Simulation summary

Crystal & Case & Theory & Remark & ΔRA relative to the clean boundary [fΩ m²] & Resistance-area product [fΩ m²] & R̄ [%] & Landauer conductance per unit area [×10¹⁵ S/m²] \\
\hline
Ru substituting for Cu at the Σ5 (310)[001] symmetric tilt grain boundary in θ-CuAl2 & 2.2 solute atoms per nm² & PBEsol + Landauer transport & the same calculation in r2SCAN missed its lab check on pure metals' clean boundaries; may include another fault beside the boundary; the solute hardly binds there; the solute's site lies off the boundary plane; may not be converged & 0.226 & 0.673 & 39.1 & 0.5816 \\
Si at the Σ27 (115)[1-10] symmetric tilt grain boundary in fcc Cu & substituting for Cu, 1.0 solute atoms per nm² & r2SCAN + Landauer transport & this method missed its lab check on pure metals' clean boundaries; may depend on the cell's size; may not be converged; the boundary changed form in its last relaxation & 0.042 & 0.164 & 15.6 & 0.9528 \\
S at the Σ9 (114)[1-10] symmetric tilt grain boundary in bcc W & interstitial, 1.17 solute atoms per nm² & PBEsol + Landauer transport & the same calculation in r2SCAN missed its lab check on pure metals' clean boundaries; may not be converged & 0.1 & 1.32 & 55.7 & 0.4219 \\